Crystal & Symmetry & Theory & Electronic band gap (r2SCANh hybrid meta-GGA) [eV] & Minimum direct gap minus fundamental gap from r2SCANh [eV] \\
\hline
NpCuS2 & No. 14 & r2SCANh & 1.41 & 0.02 \\